Calculated properties

1. HfZr2TiSi4 in Pmm2, at 12 GPa: DFT-r2SCAN longest Hf–neighbour distance in the first coordination sphere 2.907 angstrom, ΔV/V_0 -9.608 %
2. Hf2ZrTiS2Se6 in #8, -1.5% equibiaxial strain in (100): r²SCAN+D3(BJ) longest Hf–neighbour distance in the first coordination sphere 2.648 angstrom, strain component in the direction normal to (100) 0.683 %
3. HfVTi2O8 in #35: DFT-PBEsol longest Hf–neighbour distance in the first coordination sphere 2.072 angstrom
4. HfZrSe4 in #12, +1% equibiaxial strain in (100): PBE+D3(BJ) longest Hf–neighbour distance in the first coordination sphere 2.678 angstrom, strain component in the direction normal to (100) -0.394 %
5. HfIr2NiSi4 in #6, +1.6% equibiaxial strain in (010): DFT-PBE longest Hf–neighbour distance in the first coordination sphere 3.209 angstrom, strain component in the direction normal to (010) -1.566 %
6. HfTi3Si4 in Pmmm, +1% biaxial strain in the (010) plane: DFT-PBEsol longest Hf–neighbour distance in the first coordination sphere 2.877 angstrom, strain component in the direction normal to (010) -1.491 %
7. HfNbTi2Si4 in #47, under an applied pressure of 5 GPa: DFT-PBEsol longest Hf–neighbour distance in the first coordination sphere 2.876 angstrom, ΔV/V_0 -3.317 %
8. baddeleyite-type hafnia, +4.5% equibiaxial strain in (001): DFT-PBEsol longest Hf–neighbour distance in the first coordination sphere 2.330 angstrom, strain component in the direction normal to (001) -3.392 %
9. Ba2HfZrO6 in #123, under uniaxial strain of +2.25% in the [001] direction: DFT-PBEsol (remark: doubtful) longest Hf–neighbour distance in the first coordination sphere 2.116 angstrom
10. HfZrO4 (HZO) in #11, under uniaxial strain of +0.5% in the [100] direction: DFT-PBEsol longest Hf–neighbour distance in the first coordination sphere 2.061 angstrom, average Poisson strain -0.054 %
11. HfZrTi2O8 in #6, under uniaxial strain of +2% in the [001] direction: DFT-PBE longest Hf–neighbour distance in the first coordination sphere 2.161 angstrom, average Poisson strain -1.086 %
12. HfZr3O8 in #25, under uniaxial strain of -1% in the [010] direction: DFT-PBEsol longest Hf–neighbour distance in the first coordination sphere 2.067 angstrom, average Poisson strain 0.353 %
13. HfTiSiGe in #25, under an applied pressure of 4 GPa: DFT-PBE longest Hf–neighbour distance in the first coordination sphere 3.097 angstrom, ΔV/V_0 -3.502 %
14. HfSi2O6 in #21, -1.6% equibiaxial strain in (100): DFT-PBE longest Hf–neighbour distance in the first coordination sphere 1.946 angstrom, strain component in the direction normal to (100) 1.603 %
15. Hf4ZrN5 in #71, +1% equibiaxial strain in (001): DFT-r2SCAN longest Hf–neighbour distance in the first coordination sphere 2.287 angstrom, strain component in the direction normal to (001) -0.740 %
16. Li6Hf2O7 in C2/c, +2.4% uniaxial strain along [100]: DFT-PBE longest Hf–neighbour distance in the first coordination sphere 2.153 angstrom, average Poisson strain -0.523 %